First-principles data

- reaction Al(C2H5)2(acac)* → Al(C2H5)(acac)* + C2H5* on Al/Ru-terminated RuAl(110), acac: acetylacetonate: r2SCAN+rVV10//rev-vdW-DF2 (remark: the same calculation in rev-vdW-DF2 missed its lab check; the slab's lower magnetic state isn't used) E_TS − E_IS, with the adsorbed reactant as initial state 0.10 eV, E_TS − E(gas-phase reactant) -2.71 eV
- the reaction Ru(cymene)(tmm)* → Ru(tmm)* + cymene* on Ru(0001) precovered with 7.5 O per nm², 1.59 nm² cell, cymene: p-cymene, tmm: trimethylenemethane: r2SCAN+rVV10//rev-vdW-DF2 (remark: the same calculation in rev-vdW-DF2 missed its lab check on clean surfaces' barriers; the path may rise further; only an estimate, as no saddle converged) E_TS − E_IS, with the adsorbed reactant as initial state 1.64 eV
- Al(CH2CHCH2)(C2H5)* → Al(C2H5)* + CH2CHCH2* on Al-terminated NiAl(100): optB88-vdW//rev-vdW-DF2 (remark: the same calculation in rev-vdW-DF2 missed its lab check) E_TS − E_IS, with the adsorbed reactant as initial state 0.10 eV
- reaction Al(dmap)Cl* → AlCl* + dmap* on Al/Cu-terminated θ-CuAl2(101), dmap: 1-dimethylamino-2-propoxide: r2SCAN+rVV10//rev-vdW-DF2 (remark: the same calculation in rev-vdW-DF2 missed its lab check) E_TS − E_IS, with the adsorbed reactant as initial state 1.54 eV
- reaction Ir(C2H4)2(Cp)* → Ir(C2H4)(Cp)* + C2H4* on Ir(111) precovered with 7.4 O per nm², slab cell with a surface area of 1.61 nm²: RPBE//rev-vdW-DF2 (remark: the barrier may be far too high, as the path may not begin at the reactant's lowest pose; DFT didn't follow the whole path; the reactant is unbound in this method, so this means little) E_TS − E_IS, with the adsorbed reactant as initial state 1.56 eV
- loss of one Cl atom from adsorbed RhCl3 to the Rh(111) surface, leaving RhCl2* and Cl*, at a boron precoverage of 23.8 atoms per nm², slab cell with a surface area of 1.01 nm²: r2SCAN+rVV10//rev-vdW-DF2 (remark: the same calculation in rev-vdW-DF2 missed its lab check on clean surfaces' barriers; the surface itself rearranges; the layer rearranges into a lower form than its reference; an adsorbed state may be short-lived; it may split as it lands; the layer has a lower arrangement that the search missed; the saddle has no imaginary mode on a rigid slab; counts from the reactant's rearranged layer; the saddle is mainly another motion than the bond's breaking; the slab's lower magnetic state isn't used) E_TS − E_IS, with the adsorbed reactant as initial state 0.02 eV
- reaction Si2Cl6* → SiCl2SiCl3* + Cl* on Si-terminated C54-TiSi2(111) precovered with 3.3 (Cp) per nm², slab cell with a surface area of 1.82 nm²: r2SCAN+rVV10//rev-vdW-DF2 (remark: the same calculation in rev-vdW-DF2 missed its lab check on clean surfaces' barriers; the barrier may be too high, as the path starts above the reactants' lowest state; the barrier may be too low, as DFT didn't follow the whole path) E_TS − E_IS, with the adsorbed reactant as initial state 1.70 eV, E_TS − E(gas-phase reactant) 1.12 eV
- reaction Hf(NH3)Cp2Cl* → Hf(HCl)(NH2)Cp2* on Hf/N-terminated HfN(100): rev-vdW-DF2 (remark: this method missed its lab check; only an estimate, as no saddle converged; a reactant or product has no intact minimum) E_TS − E_IS, with the adsorbed reactant as initial state 2.17 eV